First-principles data

Crystal, Space group, Method, Remark, Result
InAl2PAs2, #119, LDA, -, mean electron effective mass 0.11 m_e
Cs2Sn2Br3Cl2I, #38, SevenNet-l3i5 (machine-learned potential), doubtful, highest zone-centre vibration of the computed cell 145.4 cm⁻¹